According to DFT-r2SCAN, the Hf_Y-O_i complex in bixbyite yttria (energetically preferred configuration in each charge state) (remark: not checked against measurements) has a trace of the relaxation volume tensor for q = +1, EF at the VBM of -0.3 Å3, a relaxation volume of the defect with charge +1, electron chemical potential at the CBM of 4.0 Å3, a minimum dE_f/dε over defect orientations for biaxial tensile strain in the (001) plane, q = +1, EF at the VBM of -41 meV/%, a max. slope of formation energy vs. (001) biaxial tensile strain across orientational variants of the defect, q = +1, EF = VBM of 40 meV/%, a strain sensitivity of the defect formation energy under [110] uniaxial tensile stress, signed minimum over orientations (q = +1, Fermi level at VBM) of -62 meV/% and a max. dE_f/dε over orientations (uniaxial stress ∥ [110], tensile ε > 0, q = +1, EF = E_VBM) of 46 meV/%.
According to HSE06 on r²SCAN geometries, a Ga atom (bonded to 4 O; 3.76 Å from the defect) at an O vacancy (charge +2; the missing O was bonded to 4 Zn; nearest metals Zn at 1.9 Å, Zn at 2.0 Å, Zn at 2.2 Å, Zn at 2.5 Å and Zn at 3.4 Å) in amorphous In-Ga-Zn oxide (In:Ga:Zn = 1:1:4) (remark: such values missed their lab check; a learned potential made the glass; includes a lasting rearrangement of the glass) has a ⁷¹Ga quadrupole coupling constant (C_Q) of -11.4 MHz.